Zn on Hf's site near the interface of amorphous HfO2 on amorphous InGa3Zn2O8, 1.7 Å into the amorphous HfO2 from interface 1, at a site bonded to 6 O | TASK (remark: one site in one model; shallow levels aren't counted) | thermodynamically stable charge state with EF at the valence band maximum of amorphous InGa3Zn2O8: 0.00 e | stable charge state with the Fermi level at the conduction band minimum of a-InGa3Zn2O8: -2 e
oxygen-vacancy–nitrogen complex near the interface of an amorphous Al2O3 film on amorphous InGa3Zn2O8, 0.4 Å into the amorphous Al2O3 from interface 2 | TASK (remark: one site in one model; shallow levels aren't counted; the defect moves or rebonds away from this site; includes a wider rearrangement of the stack; a more oxidized form may be more stable) | thermodynamically stable charge state with EF at the valence band maximum of amorphous InGa3Zn2O8: 5 e